First-principles data

Ba$_{2}$Pd$_{3}$ intermetallic (Cmce, #64)
functional: r²SCAN
interband ε2 (0.5 eV): 24
interband ε2 (0.75 eV): 19
interband ε2 (1 eV): 17
interband ε2 (1.25 eV): 16
interband ε2 (1.5 eV): 16
interband ε2 (2 eV): 13

RbLiZnS2 (I-4m2)
functional: r²SCAN shifted to the HSE06 gap
refractive index at long wavelengths: 2.05
electronic permittivity: 4.20
refractive index at 589 nm: 2.12
birefringence at long wavelengths: 0.051
birefringence at 589 nm: 0.060
Abbe number: 20

cesium bismuth fluoride CsBiF$_{4}$ (Cmcm, #63)
functional: r²SCAN shifted to the HSE06 gap with spin–orbit coupling
refractive index at 589 nm (along a): 1.67
refractive index at 589 nm (along b): 1.62
refractive index at 589 nm (along c): 1.65

LaV$_{4}$Fe$_{8}$ intermetallic (I4/mmm, #139)
functional: r²SCAN
site moments (La): -0.32 μB
site moments (V): -1.44 μB

La2Pd5Si2 (P4/mmm)
functional: r²SCAN
electrons per atom (filled shells, La 5d): 2.1
band centre from the Fermi level (filled shells, La 5d): -2.94 eV
electrons per atom (filled shells, La 4f): 0.2
band centre from the Fermi level (filled shells, La 4f): -2.59 eV
electrons per atom (filled shells, Pd 4d): 9.3
band centre from the Fermi level (filled shells, Pd 4d): -3.34 eV

CrVGeC (P-3m1, #164)
functional: r²SCAN
plasma frequency: 3.15 eV
rms Fermi velocity: 3.07 ×10⁵ m/s
resistivity times mean free path: 17.7 ×10⁻¹⁶ Ω m²
lowest plasma frequency: 1.87 eV
highest plasma frequency: 3.63 eV
resistivity times mean free path along best axis: 13.2 ×10⁻¹⁶ Ω m²

yttrium manganese gallium germanide Y$_{2}$Mn$_{12}$GaGe$_{11}$ (P6mm, #183)
functional: r²SCAN
volume: 15 Å³ per atom

Rb$_{2}$SiTe$_{3}$ (P-1, #2)
functional: r²SCAN+rVV10
volume: 40 Å³ per atom

BiSr$_{6}$Sb$_{2}$P (P2$_{1}$/c, #14)
functional: r²SCAN+rVV10
distance to the next valence band: 0.00 eV

ScHf$_{3}$Pt$_{12}$ intermetallic (P4/mmm, #123)
functional: r²SCAN
interband ε2 (3 eV): 31
interband ε2 (5 eV): 9.7

yttrium cobalt telluride Y$_{6}$CoTe$_{2}$ (Amm2, #38)
functional: r²SCAN+rVV10
states at the Fermi level per eV per atom of its element (Y 4d): 0.93
states at the Fermi level per eV per atom of its element (Co 3d): 0.51
states at the Fermi level per eV per atom of its element (Te 5s): 0.008
states at the Fermi level per eV per atom of its element (Te 5p): 0.061

BaZrI$_{6}$O$_{18}$ (P-1, #2)
functional: HSE06
theoretical band gap: 4.8 eV

TlAgMoO5 (C2/c)
functional: r²SCAN
electrons per atom (filled shells, Tl 6s): 0.8
band centre from the valence band top (filled shells, Tl 6s): -5.66 eV
electrons per atom (filled shells, Tl 6p): 0.7
band centre from the valence band top (filled shells, Tl 6p): -4.02 eV
electrons per atom (filled shells, Ag 4d): 9.8
band centre from the valence band top (filled shells, Ag 4d): -1.55 eV

Y2CO (C2/c)
functional: r²SCAN
absorption of a small sphere in water (400 to 700 nm): 14 μm²/μm³
absorption of a small sphere in water (700 to 1350 nm): 6.9 μm²/μm³

HfZr$_{2}$Pt intermetallic (Imm2, #44)
functional: r²SCAN
electrons per atom (filled shells, Hf 5d): 3.1
band centre from the Fermi level (filled shells, Hf 5d): -1.83 eV
electrons per atom (filled shells, Zr 4d): 3.1
band centre from the Fermi level (filled shells, Zr 4d): -1.93 eV
electrons per atom (filled shells, Pt 5d): 8.8
band centre from the Fermi level (filled shells, Pt 5d): -4.13 eV

HfMnSi (P-62m)
functional: r²SCAN
mean Bader basin volume (Hf): 14.2 Å³
mean Bader basin volume (Mn): 13.5 Å³
mean Bader basin volume (Si): 19.5 Å³